Compound  Space group  System  Theory  Remark  a_iso(²⁷Al) [MHz]  ²⁷Al dipolar hyperfine coupling b (A_∥ = a_iso + 2b) [MHz]
alpha-aluminium oxide  No. 167  Ga atom occupying an Al lattice site, charge +1, spin 1/2, about C1 symmetry, nucleus: Al with 6 O at 1.83 to 2.03 Å, 2.03 Å from the atom with the most spin  r2SCAN on HSE06 geometries  the isotropic part lacks core polarization  -7.55  0.54